Calculated properties

amorphous phase of In-Ga-Zn-O with 4:1:1 cation stoichiometry, In atom (bonded to 5 O; to 4 O without the defect; 3.37 Å from the defect) at interstitial H (charge -1; as a hydroxyl; nearest metals In at 2.4 Å, Zn at 2.5 Å, In at 2.5 Å, In at 2.8 Å and In at 2.9 Å)
functional: r²SCAN
remark: not checked against measurements; a learned potential made the glass; metals trap two of the electrons, and in HSE06 such forms are almost never as stable as charge +1; includes a lasting rearrangement of the glass; without the cell's charged background, about 0.2 eV higher per unit of positive charge; with the core hole its sign may differ
In 1s XPS binding energy shift (initial-state approximation) referenced to the mean of all In sites in the defect-free film: 0.18 eV
ΔE_B(In 1s, initial state) with respect to the same site in the defect-free cell: -0.27 eV

rocksalt magnesium oxide, Cl incorporated on the O sublattice (Cl_{O}), charge-state-specific ground-state geometry
functional: DD-r2SCAN
remark: not checked against measurements
elastic dipole P at charge +1, Fermi level at the valence band maximum, with P_ij = P δ_ij (positive for expansion of the host): 15.4 eV

HfO2 [Pca21], C on O's site next to F on O's site, in its lowest form at each charge
functional: DD-r2SCAN
remark: its two charges lie on unlike sites or axes; not checked against measurements
(+/−) defect level above the top of the valence band: 3.30 eV
pressure coefficient of ε(+1/-1) − E_V: 2 meV/GPa
shift per unit pressure of the (+1/-1) trap depth measured from the conduction band edge, E_C − E_T: 9 meV/GPa

TiO2 in the rutile structure with Lu on 2 of the Ti sites and 1 O site left vacant in 8 formula units, most stable configuration found, fully relaxed cell, orthorhombic Imm2, parent rutile axes with a ≤ b
functional: LDA
remark: not checked against measurements; undoped rutile TiO2 comes out much too soft; includes local shifts around the defects
mean polar displacement Δ_Ti along a: 0.065 Å
average polar displacement of Ti along b: 0.065 Å
c component of the average Ti polar displacement: 0.000 Å
polarization P from ionic displacements and formal charges: 8.9 μC cm⁻²

amorphous phase of In-Ga-Zn-O with 4:2:3 cation stoichiometry, Zn atom (bonded to 4 O; 3.40 Å from the defect) at an O vacancy (charge 0; the missing O was bonded to 3 In and 1 Zn; nearest metals Zn at 1.8 Å, In at 2.1 Å, In at 2.6 Å, In at 2.7 Å and Ga at 3.1 Å)
functional: LAK on r2SCAN geometries
remark: such values missed their lab check; a learned potential made the glass
⁶⁷Zn NQCC (C_Q): 24.1 MHz

low-density a-InGaZnO4 model with ρ = 4.75 g·cm⁻³, O atom (bonded to 2 In, 1 Ga and 1 Zn; 3.53 Å from the defect) at an O vacancy (charge 0; the missing O was bonded to 3 In and 1 Ga; nearest metals In at 1.6 Å, In at 2.2 Å, In at 2.5 Å, Ga at 2.6 Å and Zn at 3.4 Å)
functional: HSE06 on r2SCAN geometries
remark: such values missed their lab check; a learned potential made the glass
nuclear quadrupole coupling constant C_Q of ¹⁷O: -1.89 MHz

CuAu-type In0.5Ga0.5As, H in an interstitial position next to H in an interstitial position (H_{i}–H_{i}), In and Ga in alternate (001) planes (the real alloy is mostly random), charge 0, atom: As with 2 Ga at 2.46 to 2.51 Å and 2 In at 2.65 Å, 2.6 Å from the defect
functional: r2SCAN ΔSCF
remark: such values missed their lab check; one k-point can split like atoms by about 0.3 eV
As 3d BE shift vs. pristine crystal: -0.03 eV
As 3d BE shift due to initial-state effects, relative to the perfect lattice: -0.01 eV
ΔE_B(As 3d) due to final-state effects (vs. the pristine host): -0.02 eV

the reaction RhH(PF3)2* + H* → Rh(PF3)2* + H2* on Al/Rh-terminated RhAl(110)
functional: harmonic transition-state theory on r2SCAN+rVV10//rev-vdW-DF2
remark: the same calculation in rev-vdW-DF2 missed its lab check on barriers; a much lower path may exist; only an estimate, as no saddle converged
log10 of the forward reaction rate per site in s⁻¹ at unit coverages and 200 °C: -6.5
log10 of the forward reaction rate per site in s⁻¹ at unit coverages and 300 °C: -3.2
log10 of the forward reaction rate per site in s⁻¹ at unit coverages and 400 °C: -0.9
log₁₀(k_−1/s⁻¹), reverse step, per site with θ = 1 for each reacting adsorbate, T = 300 °C: -1.4

decomposition of adsorbed SiI3OC(CH3)(CHC(CH3)(O)) to adsorbed acetylacetonate and adsorbed SiI3 on the silicon-terminated (011) surface of IrSi (indexed with b < a < c), acac: acetylacetonate
functional: harmonic transition-state theory on r2SCAN+rVV10//rev-vdW-DF2
remark: the same calculation in rev-vdW-DF2 missed its lab check on barriers; only an estimate, as no saddle converged; further bonds break past the saddle
log₁₀(k_−1/s⁻¹), reverse step, per site with θ = 1 for each reacting adsorbate, T = 300 °C: -6.6
log10 of the reaction probability per incident gas molecule at 300 °C: 0.0

antiparallel bilayer of GaSe sliding from AbbA BaaB to AbbA CbbC stacking, sites labeled bottom to top, uppercase for anions and lowercase for cations
functional: LDA
remark: not checked against measurements
lattice constant set equal to that of the freestanding monolayer: 3.706 Å
sliding barrier (out of AbbA BaaB stacking): 14.32 meV per unit cell
sliding barrier per area (out of AbbA BaaB stacking): 1.204 meV/Å²
sliding barrier (out of AbbA CbbC stacking): 13.92 meV per unit cell
peak interlayer shear stress (out of AbbA BaaB stacking): 268 MPa

amorphous InGaO_x (In/Ga = 1/2), Ga atom (with a share of the trapped electrons; neighbours O at 1.86, 1.96, 2.01 and 2.14 Å; nearest metal In at 2.91 Å; 1.93 Å from the defect) at an O vacancy (charge 0; the missing O was bonded to 1 In and 3 Ga; nearest metals In at 1.8 Å, Ga at 1.9 Å, Ga at 2.3 Å, Ga at 2.3 Å and Ga at 3.2 Å)
functional: r²SCAN
remark: not checked against measurements; a learned potential made the glass; with the core hole its sign may differ
Ga 1s XPS binding energy shift (initial-state approximation) referenced to the mean of all Ga sites in the defect-free film: 0.31 eV
ΔE_B(Ga 1s, initial state) with respect to the same site in the defect-free cell: 0.03 eV

Ru(acac)2(CO)2 adsorbed on Ru(0001) precovered with 7.5 H per nm², 1.59 nm² cell, acac: acetylacetonate
functional: r2SCAN+rVV10//rev-vdW-DF2
remark: the same calculation in rev-vdW-DF2 missed its lab check on clean surfaces
adsorption energy ΔE_ads (exothermic negative): -3.23 eV
adsorption energy difference from the bare surface (positive if weaker): 0.47 eV

Si–H oxidation reaction between Si(OH)F2-H and CH3C(O)OOH in water, stepwise oxidative pathway, 1 M etchant, 3 added explicit waters
functional: ωB97M-V/C-PCM//B3LYP-D4
remark: this method missed its lab check
relative Gibbs energy of the pre-reactive complex (25 °C, separated reactants as zero): 30.6 kJ mol⁻¹
Gibbs energy of activation for TS1 measured from the separated reactants (Si-O formation and H transfer, 25 °C): 44.0 kJ mol⁻¹
free energy of intermediate 1 (adduct) at 25 °C with respect to the separated reactants: 43.7 kJ mol⁻¹
Gibbs free energy of the second intermediate (adduct) relative to the separated reactants at 25 °C: 41.5 kJ mol⁻¹
free energy of the Si–O bond-forming transition state TS3 relative to the isolated reactants at 25 °C: 61.1 kJ mol⁻¹
G_rel of the 3rd intermediate (adduct, T = 25 °C, zero at isolated reactants): 28.3 kJ mol⁻¹

Cu (copper) [Fm-3m], pair of substitutional Ru and Cl atoms on the Cu sublattice, supercell of 108 sites, pair distance 3.86 Å, ideal sites 3.57 Å apart, 4 shared host neighbours
functional: PBEsol on rescaled r2SCAN geometries
remark: the same calculation in r2SCAN missed its lab check on indium's pairs in Cu and Ag; the interaction reaches far, so further shells and periodic images may matter; may not be converged with the k-mesh
binding energy of the complex (positive if association is favoured): -0.035 eV

the reaction cyclo[CH(O)CHCHCHCHCH]* + O* → cyclo[CCHCHCH(O)CHCH]* + OH* on Mo(110)
functional: harmonic transition-state theory on RPBE//rev-vdW-DF2
log10 of the forward reaction rate per site in s⁻¹ at unit coverages and 200 °C: -4.9
log10 of the forward reaction rate per site in s⁻¹ at unit coverages and 300 °C: -1.8
log10 of the forward reaction rate per site in s⁻¹ at unit coverages and 400 °C: 0.4
log₁₀(k_−1/s⁻¹), reverse step, per site with θ = 1 for each reacting adsorbate, T = 300 °C: 8.6

bare W(110) surface, reaction SiH2(NEt2)2 → SiH2(NEt2)* + NEt2* (SiH2(NEt2)2 = bis(diethylamino)silane) at a full inhibitor layer of (dimethylamino)trimethylsilane (bound by SiMe3(NMe2) → SiC5H14N* + ½ H2; 2.0 per nm²), supercell area 1.48 nm², p_gas = 10 Pa
functional: transition-state theory on optB88-vdW//r2SCAN+rVV10
remark: not checked against measurements; from a constrained structure, not a true saddle; other bonds change too; the inhibitors move aside, over an unknown barrier; the top may be a constrained point on the way into the layer; with estimated vibrations
activation energy of the reaction from the adsorbed state, from the local Arrhenius slope at 250 °C: 0.85 eV
log10 k_fwd (k_fwd in s⁻¹, adsorbed reactant) at 250 °C: 3.5
base-10 logarithm of the reverse rate coefficient in s⁻¹ at 250 °C: -0.1
base-10 logarithm of the reactive sticking coefficient, 250 °C: -8.7

clean C54-TiSi2(001), C atom (bonded to H and 2 C) of intact adsorbed acetylacetone (enol), θ = 0.64 nm⁻²
functional: r2SCAN ΔSCF on r2SCAN+rVV10 geometries
remark: not checked against measurements; the thin slab distorts; the surface is metastable, as it has a lower form
core-level C 1s binding-energy shift (relative to C bonded to H and 2 C in gaseous Hacac, after adding the adsorbate-free surface's work function): -2.15 eV
initial-state part of the C 1s shift (relative to C bonded to H and 2 C in gaseous Hacac, after adding the adsorbate-free surface's work function): 0.20 eV
final-state (screening) part of the C 1s shift (relative to C bonded to H and 2 C in gaseous Hacac, after adding the adsorbate-free surface's work function): -2.35 eV

B4 zinc oxide, Cr incorporated on the Zn sublattice (Cr_{Zn}), net charge +2, S = 1 spin state, roughly trigonal (C_3v)
functional: r2SCAN on HSE06 geometries
total chromium spin population: 1.85 electrons
total oxygen spin population: 0.11 electrons
total zinc spin population: 0.04 electrons

AlN(10-10) fully covered with Al–NH2 and N–H groups (one adsorbate per top-layer Al or N), band of the Al-N stretch of NH2 bonded to Al and Hf (one mode per cell) at the reacting site after the step N-H* + Hf(NEtMe)4 → N-Hf(NEtMe)3* + HNEtMe, 0.9 nm² supercell
functional: r2SCAN+rVV10
remark: the product may have lower forms
mean bond length ⟨r⟩ of the stretching bonds: 1.877 Å

bare RuAl(110), surface Ru atom (bonded to H, 6 Al and 4 Ru; 0.1 Å above the adsorbate-free surface's top heavy atom) beside intact adsorbed SiH3(NEt2), coverage 1.00 per nm²
functional: r2SCAN ΔSCF on r2SCAN+rVV10 geometries
remark: its lab check passed, but had no case like this; its calibration, in a metal, may not carry over; at best metastable, as a reacted form is lower
Ru 3d5/2 core-level binding energy (CLBE, Fermi-level reference, aligned to one measured peak): 278.64 eV

beta-Ga2O3 [C2/m], Zn on Ga's site, charge -1, on the Ga site with 6 O at 1.94 to 2.07 Å
functional: r²SCAN
⟨q_Bader⟩ over 3 O atoms at 2.0 Å from the defect centre: -1.29 e
Bader effective charge of an individual O atom at a distance of 2.1 Å from the defect center: -1.30 e
⟨q_Bader⟩ over 2 O atoms at 2.2 Å from the defect centre: -1.30 e
⟨q_Bader⟩ over 2 Ga atoms at 3.0 Å from the defect centre: 2.00 e
⟨q_Bader⟩ over 2 Ga atoms at 3.1 Å from the defect centre: 2.00 e
Bader effective charge of an individual Ga atom at a distance of 3.2 Å from the defect center: 1.91 e

the reaction CH3CHOH* → CH3CHO* + H* on Ir(111)
functional: optB88-vdW//rev-vdW-DF2
remark: the same calculation in rev-vdW-DF2 missed its lab check
energy barrier for the surface reaction from the adsorbed initial state: 0.71 eV

SiO2 on strained Si0.75Ge0.25(001) lattice-matched in plane to Si, O atom (bonded to 2 Si at 1.62 to 1.63 Å with an angle of 145°; 2.6 Å from the defect's centre; 1.5 Å into the amorphous SiO2 from the interface) at an O vacancy with added F (charge +1; 1.8 Å into the amorphous SiO2 from the interface) in a stack
functional: PBEsol ΔSCF on HSE06 geometries
remark: atoms' shifts narrowly missed their lab check; one small model of the interface; the alloy is an ordered stand-in
O 1s chemical shift relative to the same atom in the absence of the defect: 0.83 eV
ΔE_B^initial(O 1s) vs. the same atom without the defect: 0.97 eV
final-state contribution to the O 1s core-level shift relative to the same atom without the defect: -0.14 eV

α-quartz SiO2 [P3221], N on O's site next to N on O's site, charge -1, spin 1/2, about C1 symmetry, nucleus: O with 2 Si at 1.60 to 1.64 Å, 5.05 Å from the atom with the most spin
functional: HSE06
remark: HSE06, which gave the structure, may spread the hole too far
local p-channel spin population (PAW-sphere projection): 0.004 electrons